Calculated properties

When an O atom (bonded to 1 In, 1 Ga and 1 Zn; 3.45 Å from the defect) at interstitial H (charge +1; as a hydroxyl; nearest metals Zn at 2.3 Å, Zn at 2.5 Å, Ga at 2.5 Å, In at 2.9 Å and Ga at 3.0 Å) in amorphous InGaZnO_x (In/Ga/Zn molar ratio 1/1/2) is calculated with LAK on r2SCAN geometries (remark: such values missed their lab check; a learned potential made the glass), the nuclear quadrupole coupling constant C_Q of ¹⁷O is 4.53 MHz.
When a P-for-N substitution complexed with the H interstitial in gallium mononitride (GaN) (charge -1, atom: P with 4 Ga at 2.20 to 2.25 Å, part of the defect) is calculated with HSE06 ΔSCF on r2SCAN geometries (remark: such values missed their lab check, which had only other elements), the P 2p core-level shift with respect to P_Ga in the +2 charge state is -6.74 eV.
We ran r2SCAN on Ni substituting for Ge at the 90° Shockley partial in cubic germanium (Ge) (space group Fd-3m, No. 227) (Burgers vector 1/6⟨112⟩, line along ⟨110⟩, glide plane (111), core structure: glide set, with the double-period reconstruction, one defect per 16.1 Å of line) (remark: this method missed its lab check in Si) and found that its defect–dislocation binding energy at E_F = E_V + 0.02 eV, positive for attraction is 0.77 eV and its defect–dislocation binding energy at E_F = E_V + 0.24 eV, positive for attraction is 0.94 eV.
We ran RPBE on a single Ru adatom at a close-packed step of Rh(100) (remark: the same calculation in r2SCAN+rVV10 missed its lab check on metal adatoms; functionals disagree on its spin) and found that its step-foot adsorption energy, E_ads = E(slab+atom) − E(slab) − E(atom) is -5.139 eV.
When a Ga dangling bond (backed by three N) with added OH near the interface of SiO2 on the polar faces of GaN (interface 1 (SiO2 on Ga-polar GaN(0001)), 0.7 Å into the GaN) is calculated with r2SCAN (remark: one site in one model; the site was built around H, so may be tight; a lower structure may be missing; the passivant also bonds to other atoms; not checked against measurements), the free-radical OH binding energy (positive for binding), total charge 0 unchanged is 4.66 eV and the binding energy (positive if bound) relative to a free OH radical (Fermi level at the CBM of GaN) is 4.66 eV.
We ran rev-vdW-DF2 with HSE06 band edges on Ni on Ge's site in α-GeSe (space group Pnma) (with the pure elements as reservoirs) (remark: not checked against measurements) and found that its defect formation enthalpy with the Fermi energy at midgap is 1.03 eV and its most stable charge state with the Fermi level at midgap is -2 e.
When the etch step H(g) → H (on its neighbour Si), with none of the surface's bonds parted (the first reaction of H• near the Si-Si back bond of (*Si)3SiCl) on Si(111) with a full layer of Cl, one on each top Si atom (in-plane supercell area: 1.15 nm2) is calculated with transition-state theory on RPBE//r2SCAN+rVV10 (remark: r2SCAN+rVV10 missed its lab check on barriers; another bond may react more easily; semilocal DFT tends to lower or remove radicals' barriers; the saddle may be that of another motion), the log10 r (r in s⁻¹ per free site) from the gas phase at 1 Torr, 25 °C is -2.9, the log10 r (r in s⁻¹ per free site) from the gas phase at 1 Torr, 250 °C is 0.5 and the log10 r (r in s⁻¹ per free site) from the gas phase at 1 Torr, 600 °C is 2.4.
When Pca2₁ HfO2 with 18.8% Fe on cation sites, compensated by vacancies on 4.69% of O sites (at zero stress, single quasirandom Hf26Fe6O61 supercell without domain walls, tensor axes: 1 long axis, 3 along P (P = 0 in fluorite)) is calculated with HSE06 (remark: not checked against measurements), the stiffness tensor element c11 is 261 GPa, the stiffness tensor element c22 is 358 GPa, the stiffness tensor element c33 is 361 GPa, the stiffness tensor element c23 is 109 GPa, the stiffness tensor element c13 is 66 GPa and the stiffness tensor element c12 is 95 GPa.
When a Pca2_1 HfO2 (001) slab in vacuum (6 cation layers) (polar axis: c, biaxial strain: +3%, adsorbates per 28 Å² cell: 1 OH⁻ (positive face) + 1 H⁺ (negative face)) is calculated with r2SCAN+rVV10 (remark: not checked against measurements), the surface energy per unit area (mean of both faces, relative to the equally strained crystal and free H2O at 0 K) is 1.5 J/m^2, the energy relative to the bulk monoclinic (P21/c) phase without strain and free H2O at 0 K is 564.6 meV per cation and the E_bulk(parent crystal, same strain) − E_bulk(monoclinic P21/c, unstrained) is 130.3 meV per cation.
When an O atom (bonded to 1 In, 1 Ga and 2 Zn; 3.34 Å from the defect) at an O vacancy holding one H (charge +1; as H on metal; the missing O was bonded to 3 In and 1 Zn; nearest metals Zn at 1.9 Å, In at 2.2 Å, In at 2.4 Å, In at 2.6 Å and In at 3.5 Å) in amorphous InGaZnO_x (In/Ga/Zn molar ratio 2/1/1) is calculated with LAK on r2SCAN geometries (remark: such values missed their lab check; a learned potential made the glass), the nuclear quadrupole coupling constant C_Q of ¹⁷O is 2.25 MHz.
When a full inhibitor layer of 3-hexyne (bound by hexyne → C6H9* + H*) on clean C54-TiSi2(001) surface (in-plane cell area 1.57 nm², areal density of 2.6 molecules/nm²) is calculated with r2SCAN+rVV10 (remark: the slab has a lower form), the maximum pinhole diameter after loss of the most weakly bound molecule is 4.8 Å, the fraction of surface area covered by the molecules' vdW spheres is 0.89, the diameter of the largest gap in the layer is 1.8 Å and the average height of each molecule's highest atom above the surface is 4.3 Å.
When Mo(CO)3* → Mo(CO)2* + CO* on Si-terminated Mo3Si(110) is calculated with RPBE//rev-vdW-DF2 (remark: an earlier saddle may be higher), the transition-state energy relative to the adsorbed reactant is 0.67 eV.
When a N-for-O substitution complexed with a missing Zn atom in zinc monoxide (ZnO) (charge -2, spin 1/2, about Cs symmetry, nucleus: Zn with 1 N at 1.90 Å and 3 O at 1.98 to 2.03 Å, 1.9 Å from the atom with the most spin, mean of 2 alike) is calculated with DD-PBE0 on HSE06 geometries (remark: the isotropic part lacks core polarization), the isotropic hyperfine coupling constant of ⁶⁷Zn is -29.8 MHz and the ⁶⁷Zn dipolar hyperfine coupling T (A∥ = a_iso + 2T) is -2.36 MHz.
When the aqueous cleavage of the Ge-Ge bond of Ge(GeH3)2F-GeH3 (a cluster model of germanium) by HF2⁻ (3 further explicit waters, etchant at 1 mol/L, an alternative to the lowest path found, direct path with no adduct) is calculated with LC-ωPBE-D3(BJ)/SMD//B3LYP-D4 (remark: this method missed its lab check; ωB97M-V's barriers for Ge and SiGe are far above those from measured etch rates), the effective activation Gibbs energy at 25 °C (maximum rise above the lowest preceding minimum, reactants included) is 155.2 kJ mol⁻¹.
We ran r2SCAN+rVV10 on Zr-doped Pca21 HfO2, 50% of cation sites, with (010)-layered dopants occupying adjacent cation planes in sequence (Hf16Zr16O64 supercell, cell shape and volume relaxed to zero stress) and found that its V per cation is 33.49 Å3 and its average polar anion displacement relative to the fluorite structure is 0.288 Å.
We ran rev-vdW-DF2//r2SCAN+rVV10 on the reaction C2H4(g) → C2H4* (addition to dangling bonds; one C atom bonds to each site) at neighbouring atoms of two dimers in one row (bare Ge and bare Ge) on bare Si(001)-2×1 surface (2.36 nm² simulation cell) (remark: not checked against measurements; a state with two lone dangling bonds may have a lower, spin-polarized form) and found that its reaction energy relative to the separated reactants is -0.92 eV.
We ran DD-RSH-CAM on the Pt interstitial in alpha-quartz silicon(IV) oxide (remark: a lower state may be missing; a further charge may be stable; the carriers may be the host's own; a charge may not be stable; this method missed its lab check) and found that its most positive stable charge state is 3 e.
When an extra Ru atom in porous organosilicate glass (SiCOH) with two methyl groups to three Si (charge -1, Fermi level at mid-gap, mean over cells' lowest sites) is calculated with HSE06 on r2SCAN geometries (remark: not checked against measurements; the glass is a bond-switching model), the E_sol vs. isolated Ru atom is 0.69 eV.
We ran HSE06 on r2SCAN geometries on an Ru atom inserted into amorphous La2Si2O7 (+4 charge state, Fermi level at the middle of the gap, averaged over supercells using the most stable site in each) (remark: not checked against measurements; a learned potential made the glass) and found that its E_sol vs. isolated Ru atom is -1.01 eV.
We ran HSE06 on r2SCAN geometries on a Zn atom (bonded to 4 O; 3.73 Å from the defect) at interstitial H (charge -1; as a hydroxyl; nearest metals Zn at 2.4 Å, Ga at 2.6 Å, In at 2.6 Å, In at 2.9 Å and Zn at 3.2 Å) in am-InGaZnO4 (remark: such values missed their lab check; a learned potential made the glass; it may ionize in a larger cell; metals trap two of the electrons, and in HSE06 such forms are almost never as stable as charge +1; includes a lasting rearrangement of the glass) and found that its ⁶⁷Zn quadrupole coupling constant (C_Q) is -17.7 MHz.
When interstitial Ag in monoclinic ZrO2 (space group P21/c) is calculated with DD-RSH-CAM (remark: a lower state may be missing; this method missed its lab check on levels), the ZPL position for electron capture by a center of charge +2 is 4.11 eV, the E_rel (e⁻ capture at q = +2) is 1.53 eV, the average phonon energy for electron capture in charge state +2 is 63 meV, the classical barrier for electron capture by multiphonon emission at a center of charge +2 is 1.09 eV, the E_em (radiative e⁻ capture, initial charge +2) is 2.58 eV and the spectral width of the emission at T = 300 K (e⁻ capture, initial q = +2) is 0.80 eV.
We ran LDA on the 4-formula-unit perovskite SrTiO3 cell containing 2 La in place of Sr and 1 vacant Sr site (lowest arrangement found, stress-free, space group Amm2, pseudocubic axes a ≤ b ≤ c) (remark: the same calculation in r2SCAN+rVV10 missed its lab check; the cell is polar, so this may be a frozen ferroelectric's response; omits the quantum motion that keeps real SrTiO3 non-polar) and found that its soft-mode frequency (E ∥ a) is 40 cm-1, its b-axis soft-mode frequency is 74 cm-1, its soft-mode frequency (E ∥ c) is 56 cm-1, its soft-mode fraction of the ionic dielectric tensor component ε_ion,aa is 0.46, its soft-mode fraction of the ionic dielectric constant along b is 0.14 and its soft-mode fraction of the ionic dielectric tensor component ε_ion,cc is 0.19.
When the reaction [C2H3O2]* + Hf(NO3)4 → NO3* + [C2H3O2]Hf(NO3)3 at a full inhibitor layer of acetic acid (bound by AcOH + NH2* → C2H3O2* + NH3; 4.3 per nm²) on amorphous Si3N4 with 4.3 NH2 and 4.3 NH per 100 Å² of surface (cell footprint 1.16 nm², gas pressure set to 10 Pa) is calculated with transition-state theory on ωB97M-V//r2SCAN+rVV10 (remark: not checked against measurements; from a constrained structure, not a true saddle; its edge-sharing tetrahedra may be unusually reactive; one patch of a glass that a learned potential made; the slab has a lower form; with estimated vibrations), the log10 of the first-order rate constant for reaction of the adsorbed species, in s⁻¹, at 250 °C is -12.3.
In the lab, ZnAg (Pm-3m) shows a = 3.16 Å (β', cP2). We ran PBEsol on CsCl-type ZnAg and found that its lattice parameter a is 3.1175 Å.
We ran rev-vdW-DF2 on an adlayer of NbCp on Si-terminated NbSi2(10-12) (periodic surface cell of 2.05 square nanometres) (remark: not checked against measurements; the surface itself rearranges) and found that its E_form per adsorbate (mean, 2.0 nm⁻², reference states Nb(s), CH4(g), H2(g)) is 3.47 eV, its E_form per adsorbate (mean, 2.4 nm⁻², reference states Nb(s), CH4(g), H2(g)) is 3.57 eV, its E_form per adsorbate (mean, 2.9 nm⁻², reference states Nb(s), CH4(g), H2(g)) is 3.73 eV, its E_form per adsorbate (mean, 3.4 nm⁻², reference states Nb(s), CH4(g), H2(g)) is 3.92 eV and its E_form per adsorbate (mean, 4.9 nm⁻², reference states Nb(s), CH4(g), H2(g)) is 4.82 eV.
We ran rev-vdW-DF2 on the reaction cyclo[CH(SiCl3)CHCHCHCH]* → cyclo[CH(SiCl2)CHCHCHCH]* + Cl* on Si-terminated TiSi(210) (axes b < c < a) (remark: not checked against measurements) and found that its energy change of the surface reaction, each species adsorbed on its own is -1.64 eV.
When an O atom (neighbours Zn at 1.88 Å (which has 4 O), Zn at 2.02 Å (4 O), In at 2.06 Å (5 O), Zn at 2.25 Å (5 O)) in non-crystalline In-Zn oxide of metal composition In:Zn = 1:1 (sample 4, generated by quenching, no defect introduced, smeared by 1 eV, energy axis anchored to the peak position measured for ZnO) is calculated with r2SCAN with half a core hole (remark: such values missed their lab check; a learned potential made the glass), the O K-edge absorption onset at a cross section of 0.25 Mb is 531.40 eV, the O K-edge XAS centroid (528–548 eV) is 538.67 eV, the position of the 1st of 3 absorption peaks at the O K edge is 535.1 eV, the energy of the 2nd of 3 maxima in the oxygen K-edge X-ray absorption spectrum is 537.4 eV and the energy of the 3rd of 3 peaks in the O K-edge XAS spectrum is 545.8 eV.
We ran r2SCAN-D4//PBE0-D3(BJ) on the gas-phase reaction CrO2(OiPr)2 → CrO2(OH)(OiPr) + propene (remark: not checked against measurements) and found that its ΔH‡ (298 K), one step is 198.4 kJ mol⁻¹.
We ran PBE0-D3(BJ)/SMD//B3LYP-D4 with no outer waters and a literature proton hydration energy on the ionization of [Ru(C2H5O7P2)(H2O)4] in water to its conjugate base [Ru(C2H5O7P2)(OH)(H2O)3]⁻ and H⁺ (ligand, in any protonation state: 1-hydroxyethane-1,1-diphosphonate) (remark: the same calculation in ωB97M-V/SMD missed its lab check; the method's mean absolute error on like measurements is 4.1 log units) and found that its pKa (25 °C) is 4.1.
When SiIN(C(CH3)(NCH3))(CH3)* → SiN(C(CH3)(NCH3))(CH3)* + I* on the Si-terminated IrSi(011) surface (b < a < c) is calculated with rev-vdW-DF2 (remark: this method missed its lab check), the transition-state energy relative to the adsorbed reactant is 0.42 eV.
When the surface reaction HCO* → CO* + H* on the Si-terminated MnP-type RhSi(011) surface (axes b < a < c) is calculated with rev-vdW-DF2, the TS C···H distance (bond cleavage) is 1.44 Å, the transition-state imaginary-mode wavenumber with immobile slab atoms, sign dropped is 504 cm-1, the total net Bader charge of the adsorbed species in the TS geometry is -0.25 e and the zero-point energy correction to the forward activation energy is -0.15 eV.
When H interstitial in amorphous In-Sn-Zn-O (In:Sn:Zn = 3:1:2) (145-atom supercell, sample 4) is calculated with HSE06 (relaxed in HSE06) + transition-state theory with r2SCAN prefactors (remark: a learned potential made the glass; the activation energy is too high, to judge by measurements), the log10 of the defect diffusion coefficient in cm²/s for charge state +1 at 100 °C is -16.6, the log10 of the defect diffusion coefficient in cm²/s for charge state +1 at 200 °C is -13.5, the log10 of the defect diffusion coefficient in cm²/s for charge state +1 at 300 °C is -11.5 and the log10 of the defect diffusion coefficient in cm²/s for charge state +1 at 400 °C is -10.1.